Computed values

Zn2SnO4 (P4122) with 3.12% of the Zn atoms replaced by In (7.7×10²⁰ cm⁻³), charge-neutral periodic doping, site bonded to 6 oxygen atoms, cell fixed to the undoped r2SCAN lattice, dopant site symmetry 2, no spin-orbit interaction by r2SCAN (remark: not checked against measurements; another form is close in energy, and other methods may prefer it) → Fermi level relative to the conduction band minimum 0.966 eV
2H-WSe2 (P63/mmc) with Cl on 1.56% of the Se sites (5.0×10²⁰ cm⁻³), bulk layered crystal, periodic array of neutral dopants, at the undoped r2SCAN+rVV10 lattice, no spin-orbit coupling by r2SCAN on r2SCAN+rVV10 geometries (remark: not checked against measurements) → Fermi energy measured from the bottom of the conduction band for rigid filling of the undoped host bands with as many electrons 0.132 eV, N(E_F) of the undoped host with rigid bands filled to the same electron concentration 6e+21 per eV per cm³
arsenic-doped diamond (Fd-3m, 0.781% of C sites substituted, 1.4×10²¹ cm⁻³), neutral dopants in a periodic supercell, undoped r2SCAN lattice parameters, without SOC by LAK on r2SCAN geometries (remark: not checked against measurements) → Fermi energy measured from the bottom of the conduction band for rigid filling of the undoped host bands with as many electrons 0.262 eV, N(E_F) of the undoped host with rigid bands filled to the same electron concentration 8e+21 per eV per cm³
Si-substituted BP (F-43m, 1.56% Si occupancy on the B site, 6.7×10²⁰ cm⁻³), neutral dopants in a periodic supercell, undoped r2SCAN lattice parameters, without SOC by r2SCAN (remark: not checked against measurements) → Fermi level relative to the conduction band minimum 0.190 eV
Zn-site-doped ZnO (P63mc, [Ge]/([Ge]+[Zn]) = 2.78%, N_Ge = 1.2×10²¹ cm⁻³), regular array of uncharged dopant atoms, r2SCAN-optimized cell of the undoped host, site point group 3m, spin-orbit effects omitted by r2SCAN (remark: not checked against measurements; another form is close in energy, and other methods may prefer it) → Fermi energy measured from the bottom of the conduction band for rigid filling of the undoped host bands with as many electrons 1.677 eV, N(E_F) of the undoped host with rigid bands filled to the same electron concentration 3.1e+21 per eV per cm³
Si-doped MgZnO2 (Pmc2₁), 6.25% Si_Mg, 1.3×10²¹ cm⁻³, chemically ordered alloy, periodic neutral impurities, r2SCAN lattice of the undoped host, spin-orbit coupling neglected by LAK on r2SCAN geometries (remark: not checked against measurements) → Fermi energy measured from the bottom of the conduction band for rigid filling of the undoped host bands with as many electrons 1.553 eV, N(E_F) of the undoped host with rigid bands filled to the same electron concentration 3.4e+21 per eV per cm³
tin-doped cubic BN (space group F-43m), 1.56% B-site substitution, 1.3×10²¹ cm⁻³, neutral dopants in a periodic supercell, undoped r2SCAN lattice parameters, without SOC by TASK on r2SCAN geometries (remark: not checked against measurements) → Fermi energy measured from the bottom of the conduction band for rigid filling of the undoped host bands with as many electrons 0.508 eV, N(E_F) of the undoped host with rigid bands filled to the same electron concentration 4.1e+21 per eV per cm³
Al-doped wurtzite CdSe (P6₃mc) with 6.25% of the Cd sites replaced by Al (1.1×10²¹ cm⁻³), neutral dopants in a periodic supercell, lattice constants fixed at the undoped r2SCAN+rVV10 values, without SOC by r2SCAN (remark: not checked against measurements) → Fermi energy measured from the bottom of the conduction band for rigid filling of the undoped host bands with as many electrons 1.498 eV, N(E_F) of the undoped host with rigid bands filled to the same electron concentration 2.2e+21 per eV per cm³